Calculated properties

According to r2SCAN meta-GGA, a neutral Ge_i center in ordered Sn1.5Ge1.5N4 (space group No. 146) (28-site supercell, all Δμ = 0 relative to the elemental phases) (remark: doubtful: it includes the strain energy of another functional's geometry) has a defect formation energy of 3.50 eV.

According to PBE+D3(BJ), a neutral V_Mo center (next to 6 Se) in ordered MoS0.5Se1.5 (space group No. 156) (-1% biaxial (0001) strain, 24-atom supercell, elemental reference states) has a defect formation energy of 5.09 eV.

At the DFT (PBE) level, a neutral V_Si center in B20 cobalt monosilicide (space group No. 198) (cobalt-rich, 32 atoms/cell) shows a defect formation energy of 1.33 eV.

At the PET-MAD-S 1.6 (machine-learned potential) level, a neutral Ga_i center in ordered Ga0.2Al0.8As0.8Sb0.2 (space group No. 160) (40-site supercell, all Δμ = 0 relative to the elemental phases) shows a defect formation energy of 1.85 eV.

According to PET-OMAD-S (machine-learned potential), a neutral V_Sn center (next to 6 Te) in Sn2PbSeTe2 (space group No. 156) (24-site supercell, all Δμ = 0 relative to the elemental phases) has a defect formation energy of 1.01 eV.

According to DFT (PBEsol), a neutral Mg_Cu center in S-phase MgCuAl2 (32-site supercell, all Δμ = 0 relative to the elemental phases) has a defect formation energy of 1.91 eV.

At the PET-OMAD-S (machine-learned potential) level, a neutral V_Ga center in Ga2AlAs3 (space group No. 44) (30-site supercell, all Δμ = 0 relative to the elemental phases) shows a defect formation energy of 3.27 eV.

According to DFT (PBEsol), a neutral V_Ga center (4-fold site) in Ga2NAs (space group No. 156) (36-site supercell, all Δμ = 0 relative to the elemental phases) has a defect formation energy of 0.55 eV.

According to PET-OMat-S+D3(BJ) (machine-learned potential), a neutral V_As center (next to 3 Ga and 1 In) in ordered In0.6Ga0.4P0.6As0.4 (space group No. 8) (30-site supercell, all Δμ = 0 relative to the elemental phases) has a defect formation energy of 2.95 eV.

According to DFT (PBEsol), a neutral O vacancy (next to 1 Ti) in Pb2HfTiO6 (space group P4mm) (40-atom cell, from the pure elements) has a defect formation energy of 5.03 eV.

At the DFT-LDA level, a neutral W_i center in ordered WSe0.5Te1.5 (space group No. 156) (24-site supercell, all Δμ = 0 relative to the elemental phases) (remark: doubtful: it includes the strain energy of another functional's geometry) shows a defect formation energy of 3.66 eV.

At the r2SCAN meta-GGA level, a neutral O interstitial in Cu4O3 (space group I41/amd) (28-atom cell, Cu-rich) (remark: doubtful: it includes the strain energy of another functional's geometry) shows a defect formation energy of 1.18 eV.

According to rev-vdW-DF2, a neutral V_Te center (next to 3 Mo) in PtMoTe4 (space group No. 187) (24-site supercell, all Δμ = 0 relative to the elemental phases) has a defect formation energy of 3.21 eV.

According to DFT (PBE), a neutral S_Se center in Pb3SSeTe (space group No. 156) (24-site supercell, all Δμ = 0 relative to the elemental phases) has a defect formation energy of 0.11 eV.

According to DFT (PBEsol), a neutral V_O center (3-fold site) in m-zirconium oxide (zirconium-rich, 24 atoms/cell) (remark: doubtful: it includes the strain energy of another functional's geometry) has a defect formation energy of 1.03 eV.

According to DFT (PBEsol), a neutral V_C center (next to 1 Nb and 5 Ta) in ordered Ta0.75Nb0.25C (space group No. 139) (32-site supercell, all Δμ = 0 relative to the elemental phases) (remark: doubtful) has a defect formation energy of 0.66 eV.

According to PBE+D3, a neutral V_In center in ordered In0.5Al0.5As0.5Sb0.5 (space group No. 160) (28-site supercell, all Δμ = 0 relative to the elemental phases) (remark: doubtful: it includes the strain energy of another functional's geometry) has a defect formation energy of 3.17 eV.

At the MACE-MPA-0+D3(BJ) (machine-learned potential) level, a neutral N vacancy (site 4 of 8) in Mg3ZnSi4N8 (space group P1) (32-atom cell, from the pure elements) shows a defect formation energy of 4.94 eV.

At the DFT (PBE) level, a neutral Pt_Sn center in Sn3PtS7Se (space group No. 160) (24-site supercell, all Δμ = 0 relative to the elemental phases) (remark: doubtful: it includes the strain energy of another functional's geometry) shows a defect formation energy of -0.20 eV.

According to PET-OMat-S (machine-learned potential), a neutral Zn vacancy in CdZnS2 (space group R3m) (28-atom cell, from the pure elements) has a defect formation energy of 4.08 eV.

According to DFT (PBE), a neutral Ti vacancy in TiNbCo4 (space group F-43m) (24-atom cell, from the pure elements) has a defect formation energy of 2.66 eV.

According to PET-OMAD-S+D3(BJ) (machine-learned potential), a neutral C interstitial in CaCH2O3Cl (space group C2/m) (32-atom cell, from the pure elements) has a defect formation energy of 4.31 eV.

According to PET-OMat-S (machine-learned potential), a neutral V_Ga center in ordered Ga0.75Al0.25N (space group No. 215) (32-site supercell, all Δμ = 0 relative to the elemental phases) has a defect formation energy of 7.24 eV.

At the optB88-vdW level, a neutral V_Ni center (site 3 of 3) in Ni3Al5 (space group No. 123) (aluminum-rich, 32 atoms/cell) (remark: doubtful: it includes the strain energy of another functional's geometry) shows a defect formation energy of -0.40 eV.

At the DFT (PBEsol) level, a neutral C_i center in B27 titanium monosilicide (titanium-rich, 32 atoms/cell) (remark: doubtful: it includes the strain energy of another functional's geometry) shows a defect formation energy of 1.58 eV.

At the DFT-LDA level, a neutral Sn interstitial in Sn3SiGe4 (space group P3m1) (32-atom cell, from the pure elements) shows a defect formation energy of 1.62 eV.

According to optB88-vdW, a neutral H_i center in ZrTaSi2 (space group No. 166) (28-site supercell, all Δμ = 0 relative to the elemental phases) (remark: doubtful: it includes the strain energy of another functional's geometry) has a defect formation energy of 0.65 eV.

At the WC level, a neutral V_Y center in LaYAl2O6 (space group No. 44) (40-site supercell, all Δμ = 0 relative to the elemental phases) (remark: doubtful: it includes the strain energy of another functional's geometry) shows a defect formation energy of 12.66 eV.

At the PET-OMat-S (machine-learned potential) level, a neutral Ga_In center (site 1 of 4) in In2GaSbAs2 (space group No. 156) (48-site supercell, all Δμ = 0 relative to the elemental phases) shows a defect formation energy of -0.04 eV.

According to SevenNet-l3i5 (machine-learned potential), a neutral Zn_Mg center (site 2 of 2) in MgZn2O3 (space group No. 8) (36-site supercell, all Δμ = 0 relative to the elemental phases) has a defect formation energy of 2.40 eV.

At the DFT (PBEsol) level, a neutral V_O center (next to 1 Nb) in tetragonal perovskite potassium metaniobate (30-site supercell, all Δμ = 0 relative to the elemental phases) shows a defect formation energy of 5.34 eV.

At the PBE+D3(BJ) level, a neutral V_S center in zirconium disulphide (space group No. 164) (S-rich chemical potentials, 27 atoms per supercell, biaxial ε_∥ = -4.5% in (0001)) shows a defect formation energy of 3.19 eV.